First-principles data

| crystal | space group | theory | remark | E<sub>f</sub> [eV atom⁻¹] |
|---|---|---|---|---|
| monoclinic Mo<sub>3</sub>S<sub>3</sub>SeTe<sub>2</sub> | No. 8 | TM | doubtful: it includes the strain energy of another functional's geometry | -0.71 |